Crystal, System, Theory, Remark, ⁶⁹Ga isotropic hyperfine coupling [MHz], Axial hyperfine coupling constant b of ⁶⁹Ga (with A∥ = a + 2b) [MHz]
GaN (gallium nitride), "(Hᵢ–Mn_Ga) defect complex, charge 0, spin 5/2, about C3v symmetry, nucleus: Ga with 4 N at 1.94 to 1.99 Å, 4.46 Å from the atom with the most spin", DD-PBE0 on HSE06 geometries, the isotropic part lacks core polarization, 17.8, 1.30